Simulation summary

methylated amorphous SiO2 with 2.8 Si-CH3/nm² and 1.4 OH/nm² (model of SiOCH), reaction OH* + ethanedithiol → C2H5S2* + H2O (ethanedithiol = 1,2-ethanedithiol), 1.45 nm² cell, gas at 10 Pa by transition-state theory on HSE06-D3(BJ)//r2SCAN+rVV10 (remark: r2SCAN+rVV10 missed its lab check on sticking probabilities; a lower path may exist; one patch of a glass that a learned potential made; the slab may have a lower form; with estimated vibrations) => Arrhenius E_a of the reaction from the adsorbed state at 250 °C 1.76 eV, log10 of the forward rate constant from the adsorbed state (s⁻¹) at 250 °C -5.2, log10 of the backward rate constant (s⁻¹) at 250 °C 3.6, log10 of the reaction probability at 250 °C -13.6